{"compound": "amorphous InGaZnO4", "system": "O atom (bonded to 2 In and 1 Ga; 3.93 Å from the defect) at an O vacancy (charge +2; the missing O was bonded to 1 Ga and 2 Zn; nearest metals Zn at 1.9 Å, Ga at 2.1 Å, Zn at 2.6 Å, Zn at 2.8 Å and Zn at 3.3 Å)", "method": "HSE06 on r2SCAN geometries", "remark": "such values missed their lab check; a learned potential made the glass", "quadrupole coupling C_Q of ¹⁷O [MHz]": 5.67}
{"compound": "bare alpha-Al2O3 (0001)", "system": "surface Al atom (bonded to 3 O, and to N of the adsorbate; 0.3 Å above the adsorbate-free surface's top heavy atom) beside reacted SiH3(NEt2) (split into C4H12NSi (on Al and O) and H (on Al)), at a coverage of 0.73/nm²", "method": "HSE06 ΔSCF on r2SCAN+rVV10 geometries", "remark": "its lab check passed, but had no case like this; other products may be lower", "core-level Al 2p3/2 binding-energy shift (relative to the substrate's own line) [eV]": -0.50}
{"compound": "Si(111) capped by a monolayer of F, one on each topmost Si", "system": "etch step (*Si)SiF3 + H(g) → *Si• + SiHF3(g) (H• breaking the last Si-Si back bond; once the site has reacted with 2 F2), 1.15 nm² slab cell", "method": "r2SCAN+rVV10", "remark": "an adsorbed atom starts beneath the surface", "zero-point correction to the adsorption energy before reaction [eV]": 0.03, "zero-point correction to the reaction energy (from the separated reactants to the separated products) [eV]": 0.20}
{"compound": "clean NiSi(010) facet (space group No. 62 in the Pnma setting, shortest lattice vector b)", "system": "RuO4 adsorbed, in-plane cell area 1.13 nm²", "method": "transition-state theory on optB88-vdW//r2SCAN+rVV10", "remark": "not checked against measurements; the adsorbed molecule has a nearly broken bond; the slab has a lower form", "Arrhenius activation energy of molecular desorption (250 °C) [eV]": 6.76, "log10 of the rate constant of molecular desorption in s⁻¹ (150 °C)": -62.8, "log10 of the rate constant of molecular desorption in s⁻¹ (250 °C)": -47.4, "log10 of the rate constant of molecular desorption in s⁻¹ (350 °C)": -37.0, "log10 of the rate constant of molecular desorption in s⁻¹ (450 °C)": -29.5}